Ga<sub>2</sub>BN<sub>3</sub> (#38); r²SCAN+rVV10 (remark: doubtful: the cell and its end members may not have kept one structure); mixing enthalpy with respect to P-6m2 BN and P-6m2 GaN 73.17 meV/atom
La<sub>3</sub>PdGa<sub>3</sub>Ge<sub>2</sub> (#189), Bi<sub>Ge</sub> center, 16.7% Bi-doped; hybrid DFT (HSE06); density of states N(E) averaged over approximately E<sub>F</sub> ± 0.4 eV 0.373 states/eV per atom
In6N3PAs2 (P31m), (10-10) surface, 17.3 Å film; DFT (LDA); density of states N(E) averaged over approximately E<sub>F</sub> ± 0.2 eV 0.073 states/eV per atom
CaTaN<sub>2</sub> (#166), (11-20)-oriented surface, 9.4 Å thin film; DFT (PBEsol); density of states N(E) averaged over approximately E<sub>F</sub> ± 0.2 eV 0.342 states/eV per atom